First-principles data

## palladium antimonide (PdSb) [P6₃/mmc], initial structure: wurtzite
LAK results
heat of formation: -0.14 eV atom⁻¹